Q: What does rVV10 give for C5H4N2Se2 (space group No. 11)?
A: The lowest optical-branch frequency at the BZ center (negative for an imaginary mode) is -42.23 cm⁻¹.

Task: estimate the rVV10 result for C10H8Cl2F2N2Pt (space group No. 2) (pressure: 1.5 GPa).
Answer: lowest optical-branch frequency at the BZ center (negative for an imaginary mode) 69.75 cm⁻¹

Task: estimate the PBEsol result for Cr1 V10 (space group No. 12).
Answer: lowest optical-branch frequency at the BZ center (negative for an imaginary mode) 143.9 cm⁻¹

Task: estimate the MACE-MPA-0 (machine-learned potential) result for Sn3Ge12Si (space group P3m1).
Answer: lowest optical-branch frequency at the BZ center (negative for an imaginary mode) 26.88 cm⁻¹

Task: estimate the rVV10 result for Cu1 Eu4 Pd1 Zn2 (space group No. 187).
Answer: lowest optical-branch frequency at the BZ center (negative for an imaginary mode) 24.95 cm⁻¹

Q: What does MACE-MPA-0 (machine-learned potential) give for B1 Ga4 P5 (space group No. 119)?
A: The lowest optical-branch frequency at the BZ center (negative for an imaginary mode) is 73.42 cm⁻¹.

Q: What does PET-OMat-S (machine-learned potential) give for Ru8 W1 (space group No. 139)?
A: The lowest optical-branch frequency at the BZ center (negative for an imaginary mode) is 115.2 cm⁻¹.

Task: estimate the HSE06 result for Pt2ZnPb2 (space group P-3m1).
Answer: lowest optical-branch frequency at the BZ center (negative for an imaginary mode) 58.18 cm⁻¹

Q: What does MACE-MPA-0 (machine-learned potential) give for Au1 Cu1 Se1 (space group No. 63)?
A: The lowest optical-branch frequency at the BZ center (negative for an imaginary mode) is 38.17 cm⁻¹.

Task: estimate the SevenNet-0 (machine-learned potential) result for As6 Cd1 Ge4 Sb2 Zn3 (space group No. 1).
Answer: lowest optical-branch frequency at the BZ center (negative for an imaginary mode) 31.96 cm⁻¹

Task: estimate the PET-OMat-S (machine-learned potential) result for Au1 B1 Se2 (space group No. 122).
Answer: lowest optical-branch frequency at the BZ center (negative for an imaginary mode) -30.63 cm⁻¹

Q: What does PBEsol give for Ba1 La5 O8 (space group No. 82)?
A: The lowest optical-branch frequency at the BZ center (negative for an imaginary mode) is 49.34 cm⁻¹.

Q: What does PET-OMAD-S (machine-learned potential) give for Cu2 Mg1 Pb1 Se4 (space group No. 82)?
A: The lowest optical-branch frequency at the BZ center (negative for an imaginary mode) is 53.04 cm⁻¹.

Q: What does PET-OMAD-S (machine-learned potential) give for Ba1 O9 Ta7 (space group No. 123)?
A: The lowest optical-branch frequency at the BZ center (negative for an imaginary mode) is 69.53 cm⁻¹.

Task: estimate the PET-OMat-S (machine-learned potential) result for Hf2TiRuO8 (space group C2/m).
Answer: lowest optical-branch frequency at the BZ center (negative for an imaginary mode) -49.30 cm⁻¹

Q: What does rVV10 give for Nb1 Se4 W1 (space group No. 6)?
A: The lowest optical-branch frequency at the BZ center (negative for an imaginary mode) is 95.64 cm⁻¹.

Q: What does PET-OMat-S (machine-learned potential) give for Au2 Fe1 In2 (space group No. 164)?
A: The lowest optical-branch frequency at the BZ center (negative for an imaginary mode) is 43.88 cm⁻¹.

Q: What does PET-OMat-S (machine-learned potential) give for Mg1 Zr4 (space group No. 12)?
A: The lowest optical-branch frequency at the BZ center (negative for an imaginary mode) is 82.96 cm⁻¹.

Q: What does PET-MAD-S 1.6 (machine-learned potential) give for Br4 Cs2 I2 S1 (space group No. 139)?
A: The lowest optical-branch frequency at the BZ center (negative for an imaginary mode) is 23.25 cm⁻¹.

Q: What does MACE-MPA-0 (machine-learned potential) give for IrCu6 (space group Fmmm)?
A: The lowest optical-branch frequency at the BZ center (negative for an imaginary mode) is -76.28 cm⁻¹.

Task: estimate the PET-OMAD-S (machine-learned potential) result for C1 Hf1 Nb1 Sn1 (space group No. 164).
Answer: lowest optical-branch frequency at the BZ center (negative for an imaginary mode) 58.80 cm⁻¹

Task: estimate the PET-OMAD-S (machine-learned potential) result for NaLi2LaBi2 (space group P-3m1).
Answer: lowest optical-branch frequency at the BZ center (negative for an imaginary mode) 59.78 cm⁻¹

Q: What does PBEsol give for Al1 As4 Ga5 P2 (space group No. 25)?
A: The lowest optical-branch frequency at the BZ center (negative for an imaginary mode) is 56.00 cm⁻¹.

Task: estimate the PET-OMat-S (machine-learned potential) result for C1 N3 Nb1 Zr3 (space group No. 38).
Answer: lowest optical-branch frequency at the BZ center (negative for an imaginary mode) 109.2 cm⁻¹

Task: estimate the PET-OMAD-S (machine-learned potential) result for Hg2 Mg1 Se6 Zn3 (space group No. 8).
Answer: lowest optical-branch frequency at the BZ center (negative for an imaginary mode) 13.58 cm⁻¹

Task: estimate the MACE-MPA-0 (machine-learned potential) result for Cu1 La1 Mn1 P2 (space group No. 22).
Answer: lowest optical-branch frequency at the BZ center (negative for an imaginary mode) 54.32 cm⁻¹

Task: estimate the SevenNet-0 (machine-learned potential) result for Y2Ni4AlGe3 (space group P-4m2).
Answer: lowest optical-branch frequency at the BZ center (negative for an imaginary mode) 63.71 cm⁻¹

Task: estimate the PET-OMat-S (machine-learned potential) result for B2 AgSc ((001) biaxial strain, ε = +0.5%).
Answer: lowest optical-branch frequency at the BZ center (negative for an imaginary mode) 157.1 cm⁻¹

Task: estimate the r²SCAN result for Cd4MgS5 (space group I-4m2).
Answer: lowest optical-branch frequency at the BZ center (negative for an imaginary mode) 43.00 cm⁻¹

Task: estimate the MACE-MPA-0 (machine-learned potential) result for Hg1 Mg4 S2 Te3 (space group No. 8).
Answer: lowest optical-branch frequency at the BZ center (negative for an imaginary mode) 22.59 cm⁻¹

Q: What does PET-OMat-S (machine-learned potential) give for Ir1 Li1 Sn2 (space group No. 63) (remark: doubtful: it relaxed to a cell whose proportions differ from the given one's by over 8%)?
A: The lowest optical-branch frequency at the BZ center (negative for an imaginary mode) is 71.48 cm⁻¹.

Q: What does MACE-MPA-0 (machine-learned potential) give for Fe1 Pt2 Zn1 (space group No. 123)?
A: The lowest optical-branch frequency at the BZ center (negative for an imaginary mode) is 70.45 cm⁻¹.